crystal  system  functional  mean Ga bond length inside a domain [Å]  ⟨d(Ga)⟩ at the DW [Å]  d_mean(Ga) at the domain-wall-motion transition state [Å]
180° ferroelectric domain wall lying in the (213̄0) plane of wurtzite GaN  at +1% biaxial strain transverse to the polar axis, IDB* domain wall, kink-to-kink distance 2½ cells, step carried by the kinks already present  r2SCAN+rVV10  1.954  1.949  1.946